| compound | symmetry | system | theory | remark | computed band gap [eV] | measured |
|---|---|---|---|---|---|---|
| Mg2GeO4 (magnesium orthogermanate) | Pbam | (010)-oriented surface, 18.0 Å slab | HSE06 | - | 5.16 | Mg2GeO4 (spinel, Fd-3m): optical gap 5.1 eV (film, spectroscopic ellipsometry) |
| Pt3Rh2La | Cmmm | - | HSE12s | - | 0.00 | - |
| GaCoSc2 | Fm-3m | - | HSE06 | not the ground state | 0.00 | - |
| Al2SiS(110) surface | I-42d | 11.7 Å slab | HSE06 | - | 1.26 | - |
| Al4CuNiRu2(100) surface | I4mm | 8.0 Å slab | HSE12s | - | 0.00 | - |
| K3H2F(100) surface | Immm | 3.9 Å slab | HISS | - | 4.09 | - |
| NiCoFe10 | P-1 | - | HSE06 | - | 0.00 | - |
| Ti2Sn3S4Se6 | Cm | - | GLLB-SC | - | 0.74 | - |
| TlGeI3(010) surface | Pnma | 4.3 Å slab | HSE06 | - | 3.42 | - |
| FeTaZr2 | - | (110)-cut slab, approximately 9 Å thick, with Co on the outermost Fe sites | HSE06 | - | 0.00 | - |
| CrIn2Se4 | Imma | - | HSE06 | - | 0.00 | - |
| CoHfSi | I4/mmm | - | HISS | - | 0.00 | - |